{"formula": "YScAl2O6", "sg": "P-3m1", "xc": "r2SCAN meta-GGA", "a-axis length [angstrom]": 3.334, "length of lattice vector c [angstrom]": 11.48, "mass per unit volume [g/cc]": 4.264, "nearest-neighbor distance averaged over all atoms [angstrom]": 1.921}
{"formula": "Fe6 Ge2 Sm3", "sg": "#229", "xc": "DFT (PBE)", "enthalpy of formation [eV atom⁻¹]": -0.20}